Calculated properties

Crystal	Space group	System	Functional	Remark	Calculated minimum direct energy gap [eV]	experiment
LaYAl2O6	P-3m1	-	GW (G₀W₀@PBE)	-	5.314	-
AlB₇N₈	Cm, monoclinic	+3% biaxial strain in the (001) plane, other dimensions held	PBE	-	4.043	-
Cu₃Ga₂AlO₆	C2/m, monoclinic	-	PBE0	-	3.354	-
rubidium tetrachloropalladate	P4/mmm, tetragonal	-	PBE	-	1.598	-
lanthanum yttrium oxide	P3m1, trigonal	+3% uniaxial strain along [11-20]	GW (G₀W₀@PBE)	-	5.881	-
ZrPCl	P3m1	+1.6% biaxial strain in the (0001) plane	LDA	-	1.862	-
titania	P3₂21, trigonal	+1.6% biaxial strain in the (0001) plane	GFN1-xTB (tight binding)	-	3.181	unstrained TiO2 (anatase, I41/amd): smallest direct gap 3.5 eV
Au₂MgSiS₄	I-42m, tetragonal	at 4 GPa	PBE0@PBE	-	2.316	-
Heusler TiFe₂Sn	Fm-3m, cubic	-	PBE	doubtful: the gap is so narrow that the bands may be crossed or inverted	0.057	-
Zr2SnPtSe8	-	sheet, +0.8% uniaxial strain along a shortest lattice vector	GFN1-xTB (tight binding)	-	0.183	-
BaSrHf₂O₆	Fm-3m, cubic	+3% biaxial strain in the (001) plane	HSE06@PBE	-	5.200	-
lanarkite-type dilead molybdate	-	+2% uniaxial strain along [010], other dimensions held	LAK	-	3.377	-